Simulation summary

amorphous SiO2 surface with an OH density of 4.1 nm⁻², reaction [C2F3O2]* + MoO2Cl2 → Cl* + [C2F3O2]MoO2Cl at a full inhibitor layer of CF3COOH (bound by CF3COOH + OH* → C2O2F3* + H2O; 3.4 per nm²), 1.45 nm² cell, gas at 10 Pa by transition-state theory on optB88-vdW//r²SCAN+rVV10 (remark: not checked against measurements; one patch of a glass that a learned potential made; the slab has a lower form; with estimated vibrations) → log10 of the rate constant from the adsorbed state in s⁻¹ at 400 °C -0.7